[RPBE//rev-vdW-DF2] reaction 2 Co(iPr-dad)2(g) + SiHCl3(g) → Co2Si(s) + 21/2 C2H4(g) + 8 HCN(g) + 3 CH4(g) + 3 HCl(g), iPr-dad: 1,4-diisopropyl-1,4-diazabutadiene (remark: this method missed its lab check, putting depositions too far uphill): electronic contribution to the reaction energy = 12.77 eV, ΔrG at 200 °C, pi = 1 bar for every gas = -5.67 eV, ΔrG at 300 °C, pi = 1 bar for every gas = -9.09 eV, ΔrG at 400 °C, pi = 1 bar for every gas = -12.47 eV
[transition-state theory on HSE06-D3(BJ)//r²SCAN+rVV10] Ge(111):H with one H bonded to each outermost Ge, reaction Ge-H* + WF6 → Ge-WF5* + HF (ligand exchange on a hydrogen-ended surface), 1.25 nm² cell (remark: not checked against measurements): log10(rate/s⁻¹) per free site from the gas at 1 Torr, 100 °C = -16.7, log10(rate/s⁻¹) per free site from the gas at 1 Torr, 200 °C = -12.8, log10(rate/s⁻¹) per free site from the gas at 1 Torr, 300 °C = -10.3, log10(rate/s⁻¹) per free site from the gas at 1 Torr, 400 °C = -8.4
[r2SCAN] wurtzite ZnO, As_O, net spin 1 μB at charge 0 and 0 μB at charge -1: configuration-coordinate difference ΔQ between the q = 0 and q = -1 equilibrium geometries = 2.43 amu^½ Å, largest single-atom relaxation between charge states 0 and -1 = 0.12 Å
[PBE0-D3(BJ)/SMD//B3LYP-D4] aqueous reaction SiF2NH(SiH2NH)3 (ring cluster model of silicon nitride) + OH⁻ with Si–N cleavage at SiF2-NH, 3 further explicit waters, etchant at 1 mol/L, associative path (remark: this method missed its lab check; ωB97M-V's Si-N barriers are far below those from measured etch rates): activation free energy at 25 °C (largest rise from the reactants or any earlier minimum) = 54.6 kJ mol⁻¹, common logarithm of the transition-state theory (TST) rate per bond per second in 1 molar etchant at 25 °C = 3.2